According to r²SCAN, ZnCoS2 [P3m1] has an E_form of -0.72 eV atom⁻¹. At the r²SCAN level, Li2PtSb [P4/nmm] shows an E_form of -0.58 eV atom⁻¹. According to r²SCAN, SrCa3Cu [Cmcm] has an E_form of -0.04 eV atom⁻¹. At the r²SCAN+rVV10 level, CsLiS [Cmce] shows an E_form of -1.41 eV atom⁻¹. At the r²SCAN+U level, PbCo(SeO3)2 [P21] shows an E_form of -1.12 eV atom⁻¹. At the GGA-PBE level, Li2W2O7 [C2/m] shows an E_form of -2.22 eV atom⁻¹. According to r²SCAN, Ta4CrB3 [I4/mcm] has an E_form of -0.67 eV atom⁻¹. At the r²SCAN level, CrB-type ScGa shows an E_form of -0.68 eV atom⁻¹. At the r²SCAN level, BaUO3 [Pnma] shows an E_form of -3.41 eV atom⁻¹. In the lab, BaUO3 (perovskite) shows a formation enthalpy of -1690 kJ/mol, or -3.503 eV/atom (298 K). At the r²SCAN level, K3FeO4 [P21/m] shows an E_form of -1.61 eV atom⁻¹. According to r²SCAN, La3Pd3SnP2 [P63/mmc] has an E_form of -1.24 eV atom⁻¹. According to r²SCAN+U, KVO3 [C2/m] has an E_form of -2.39 eV atom⁻¹. Measurements on KVO3 (orthorhombic, Pbcm) find a formation enthalpy of -2.425 eV/atom. At the r²SCAN level, LaNi4B [P6/mmm] shows an E_form of -0.38 eV atom⁻¹. At the r²SCAN level, ZrTa5B6C4 [R-3m] shows an E_form of -0.44 eV atom⁻¹. At the r²SCAN+rVV10 level, alpha-TiBr3 shows an E_form of -1.44 eV atom⁻¹. In experiments on it, the formation enthalpy is -131.5 kcal/mol, or -1.426 eV/atom (BiI3 type, 298 K). At the HSE06 level, K2O2 [Cmce] shows an E_form of -1.03 eV atom⁻¹. Measurements on it find a formation enthalpy of -496 kJ/mol, or -1.29 eV/atom (298 K). According to r²SCAN+rVV10, LuCoGaH2 [P-6m2] has an E_form of -0.42 eV atom⁻¹. At the GGA-PBE level, Hf4Os3Ir2Sb4 [P-43m] shows an E_form of -0.43 eV atom⁻¹. At the r²SCAN level, Ba2YBiO6 [I4/m] shows an E_form of -2.67 eV atom⁻¹. At the r²SCAN+U level, MnFeO4 [I41md] shows an E_form of -1.54 eV atom⁻¹. According to r²SCAN, MnAu4 [I4/m] has an E_form of -0.20 eV atom⁻¹. According to r²SCAN+U, Cu4Mn3O8 [I4/mmm] has an E_form of -1.28 eV atom⁻¹. At the r²SCAN level, CaMnGe [P63/mmc] shows an E_form of -0.46 eV atom⁻¹. According to r²SCAN, TiFeAs [P-62m] has an E_form of -0.68 eV atom⁻¹. According to HSE06, CsKHfF6 [P3m1] has an E_form of -3.56 eV atom⁻¹. At the r²SCAN level, W3N5H3 [R3m] shows an E_form of -0.46 eV atom⁻¹. At the GGA-PBE level, As2O3 [P21/c] shows an E_form of -1.19 eV atom⁻¹. When As4O6 (octahedral, Fd-3m) is measured, the formation enthalpy is -1313.9 kJ/mol (298 K). At the r²SCAN level, Ba2PmNbO6 [I4/m] shows an E_form of -3.33 eV atom⁻¹. At the r²SCAN level, CrTi2VO8 [Cmmm] shows an E_form of -2.87 eV atom⁻¹. According to r²SCAN+rVV10, LaBiOSe2 [P4/nmm] has an E_form of -1.94 eV atom⁻¹. According to HSE06, Li3NbS4 [I-42m] has an E_form of -1.27 eV atom⁻¹. At the r²SCAN+D4 level, As3SeS5I [P-1] shows an E_form of -0.05 eV atom⁻¹.